- macedonite (lead titanium oxide), (001)-plane biaxial strain: -2.4%: DFT-PBE (remark: doubtful: it relaxed to a cell whose proportions differ from the given one's by over 8%) calculated VBM–CBM gap 1.94 eV
- Si₂As₂O (space group Cmc2₁): HSE06@PBE calculated VBM–CBM gap 1.66 eV